DFT results

the gas-phase abstraction Ru(EtCp)(dmpd) + OH → Ru(CH3C(CH2)CHC(CH2)CH2)(EtCp) + H2O (dmpd: 2,4-dimethylpentadienyl) was studied in PBE0-D3(BJ)//ωB97X-D3(BJ) (remark: the same calculation in ωB97M-V missed its lab check on activation energies; part of the path wasn't followed, so the barrier may be higher), where its enthalpy of activation at 298 K (doublet pathway, from separated reactants) equals -21.0 kJ/mol.
the gas-phase protolysis Ni(CH2CHCH2)Cp + HCOOH → Ni(HCOO)Cp + CH3CHCH2 was studied in PW6B95-D3(BJ)//ωB97X-D3(BJ) (remark: the same calculation in ωB97M-V missed its lab check on activation energies), where its H(TS) − H(separated reactants) at 298 K on the triplet (S = 1) surface equals 32.6 kJ/mol.
the gas-phase protolysis RhCp(CO)2 + N2H4 → Rh(NH2NH)(CO)2 + CpH was studied in PW6B95-D3(BJ)//ωB97X-D3(BJ) (remark: the same calculation in ωB97M-V missed its lab check on activation energies), where its singlet TS enthalpy relative to isolated reactants (T = 298 K) equals 128.8 kJ/mol.
Within r2SCAN-D4//PBE0-D3(BJ), the gas-phase reaction Si(iPr)F3 → SiHF3 + propene (remark: not checked against measurements) is found to have a single-step enthalpy barrier at 298 K of 328.1 kJ/mol.